DFT results

Compound; Symmetry; Functional; E_form [eV atom⁻¹]
Ti2VO5; C2/c; r²SCAN+U; -3.04